AlH3(NEtMe2) adsorbed on hydroxylated α-Al2O3(0001), with 15.3 bridging OH per nm², coverage 0.73 per nm², intact by rev-vdW-DF2//r2SCAN+rVV10 (remark: not checked against measurements) → electronic adsorption energy ΔE_ads, exothermic negative -1.05 eV
Al(CH3CH(CH2)CH3)2I adsorbed on Al-terminated θ-CuAl2(001) by r2SCAN+rVV10//rev-vdW-DF2 (remark: the same calculation in rev-vdW-DF2 missed its lab check) → adsorbate binding energy (negative = attractive) -1.72 eV, E_form using solid Al and CH4, HI and H2 gases as references 2.98 eV
acetylacetone (enol) adsorbed on fluorinated monoclinic HfO2(001), with 7.6 bridging F per nm², coverage 0.95 per nm², intact by RPA@PBEsol//r2SCAN+rVV10 (remark: not checked against measurements; one of several forms of this termination; the surface is metastable, as it has a lower form) → electronic adsorption energy ΔE_ads, exothermic negative -1.38 eV
AlCl3 on the 2×1 Si(100) surface, each dimer half OH- and half H-terminated, with the OH ends all on one side of the row, coverage 0.85 per nm², intact by HSE06-D3//r2SCAN+rVV10 (remark: not checked against measurements; counts from the monomer, though the vapour can be largely dimers) → electronic adsorption energy ΔE_ads, exothermic negative -2.07 eV
NH3/β-Si3N4(0001) with 6.0 nm⁻² Si–H and 6.0 nm⁻² NH, coverage 0.67 per nm², intact by RPA+rSE@PBEsol//r2SCAN+rVV10 (remark: not checked against measurements) → electronic adsorption energy ΔE_ads, exothermic negative -0.33 eV
AlMe2Cl adsorbed on TiN(111), with a full layer of O in the places of the next N, coverage 1.08 per nm², intact by r2SCAN+rVV10 (remark: not checked against measurements; partly dissociated, with a bond stretched by over 18%; an idealized termination; counts from the monomer, though the vapour can be largely dimers; a bond of the surface opens) → electronic adsorption energy ΔE_ads, exothermic negative -1.55 eV
F adatom on clean W(110), coverage 0.88 per nm² by r2SCAN+rVV10 (remark: this method missed its lab check) → electronic adsorption energy ΔE_ads, exothermic negative -4.99 eV, adsorption energy referenced to half a gas-phase F2 molecule -4.13 eV
AlMe2Cl adsorbed on α-cristobalite SiO2(101) with 4.9 NH2 per nm², coverage 0.61 per nm², intact by r2SCAN+rVV10 (remark: not checked against measurements; counts from the monomer, though the vapour can be largely dimers; the surface is metastable, as it has a lower form) → electronic adsorption energy ΔE_ads, exothermic negative -1.80 eV
clean GaAs(110) with adsorbed TiCl4, coverage 0.74 per nm², intact by RPBE-D3//r2SCAN+rVV10 (remark: the same calculation in r2SCAN+rVV10 missed its lab check) → electronic adsorption energy ΔE_ads, exothermic negative -0.72 eV
atomic O adsorbed on bare Cu(110), coverage 0.93 per nm² by rev-vdW-DF2 (remark: the same calculation in r2SCAN+rVV10 missed its lab check) → electronic adsorption energy ΔE_ads, exothermic negative -4.69 eV, adsorption energy referenced to half a gas-phase O2 molecule -1.61 eV
C2H6 adsorbed on a free monolayer of MoS2, coverage 0.72 per nm², intact by ωB97M-V//r2SCAN+rVV10 (remark: not checked against measurements) → electronic adsorption energy ΔE_ads, exothermic negative -0.24 eV
HCN on F-precovered Ru(0001) (7.9 F/nm²), 1.02 nm² cell by r2SCAN+rVV10//rev-vdW-DF2 (remark: the same calculation in rev-vdW-DF2 missed its lab check on clean surfaces) → adsorbate binding energy (negative = attractive) -1.49 eV, ΔΔE_ads vs. clean surface (positive = weaker binding) 0.81 eV
Al(N(CH3)2)2Cl surface species on the (Al,Ni)-terminated NiAl(110) facet by rev-vdW-DF2 (remark: this method missed its lab check) → adsorbate binding energy (negative = attractive) -2.66 eV, reaction energy of formation from solid aluminum and the gases CH4, NH3, HCl and H2 -0.48 eV
ZrCl4* on diamond(100)-2×1 with singly H-terminated dimer atoms, coverage 0.99 per nm², intact by ωB97M-V//r2SCAN+rVV10 (remark: not checked against measurements) → electronic adsorption energy ΔE_ads, exothermic negative -0.47 eV
pyridine adsorbed on bare Ge(100), with buckled dimers (p(2×2)), coverage 0.78 per nm², intact by HSE06-D3//r2SCAN+rVV10 (remark: the same calculation in r2SCAN+rVV10 missed its lab check) → electronic adsorption energy ΔE_ads, exothermic negative -1.56 eV
cyclic surface species [CH2CH2CH2CH2CH2] on the Si termination of CoSi2(111) by optB88-vdW//rev-vdW-DF2 (remark: the same calculation in rev-vdW-DF2 missed its lab check) → adsorbate binding energy (negative = attractive) -0.49 eV, formation energy (reference species: CH4(g), H2(g)) 2.98 eV
CF2 adsorbed on bare amorphous InGaZnO4, coverage 0.86 per nm², intact by HSE06-D3//r2SCAN+rVV10 (remark: not checked against measurements; one small patch, and a learned potential made the glass; at best metastable, as a reacted form is lower in r2SCAN+rVV10; a bond of the surface opens) → electronic adsorption energy ΔE_ads, exothermic negative -3.02 eV
Ir(acac)(CO)2 adsorbed on Ir(111) precovered with 5.0 O per nm², 1.61 nm² cell, acac: acetylacetonate by RPBE//rev-vdW-DF2 (remark: the same calculation in rev-vdW-DF2 missed its lab check on clean surfaces) → adsorbate binding energy (negative = attractive) -0.30 eV, ΔΔE_ads vs. clean surface (positive = weaker binding) 0.66 eV
SiMe4 adsorbed on bare AlN(10-10), coverage 1.08 per nm², intact by HSE06-D3//r2SCAN+rVV10 (remark: not checked against measurements; at best metastable, as a reacted form is lower in r2SCAN+rVV10) → electronic adsorption energy ΔE_ads, exothermic negative -1.20 eV
BH3 on the (111) surface of nickel by r2SCAN+rVV10//rev-vdW-DF2 (remark: the same calculation in rev-vdW-DF2 missed its lab check) → adsorbate binding energy (negative = attractive) -2.55 eV
SiF4 adsorbed on Si-terminated tetragonal MoSi2(112) precovered with 14.5 F per nm², 1.24 nm² cell by rev-vdW-DF2 (remark: this method missed its lab check on clean surfaces; the surface itself rearranges; the layer rearranges into a lower form than its reference; the layer has a lower arrangement that the search missed; may include a further rebuilding of the surface) → adsorbate binding energy (negative = attractive) -0.33 eV, ΔΔE_ads vs. clean surface (positive = weaker binding) -0.11 eV
BH2F on B-precovered Mo(110) (23.2 B/nm²), 1.12 nm² cell by optB88-vdW//rev-vdW-DF2 (remark: the same calculation in rev-vdW-DF2 missed its lab check on clean surfaces; a bond is so stretched that an adsorbate may be little more than its pieces) → adsorbate binding energy (negative = attractive) -1.27 eV, ΔΔE_ads vs. clean surface (positive = weaker binding) 0.67 eV
SiCl2I2 adsorbed on Si/Ti-terminated C54-TiSi2(131) (axes a < b < c) by rev-vdW-DF2 (remark: this method missed its lab check; an adsorbate has partly split; some starts fell apart, so it may be short-lived) → adsorbate binding energy (negative = attractive) -2.67 eV, formation energy w.r.t. HCl(g) + SiH4(g) + HI(g) + H2(g) -5.54 eV
CH3CH2CH2CH3* on γ-TiAl(110) with Al termination by RPBE//rev-vdW-DF2 (remark: the same calculation in rev-vdW-DF2 missed its lab check) → adsorbate binding energy (negative = attractive) 0.14 eV, formation energy (reference species: CH4(g), H2(g)) 2.52 eV